DFT results

r2SCAN on HSE06 geometries run on monoclinic hafnium oxide (P2_1/c, No. 14), Y substitutional on Hf adjacent to an In substitutional on Hf, charge -1, spin 1/2, about C1 symmetry, nucleus: Hf with 7 O at 2.06 to 2.16 Å, 2.1 Å from the atom with the most spin (remark: this charge is never the stable one; the isotropic part lacks core polarization) finished: Hf-177 isotropic HFCC = -21.5 MHz, dipolar ¹⁷⁷Hf hyperfine coupling constant T (A∥ = a_iso + 2T) = -0.66 MHz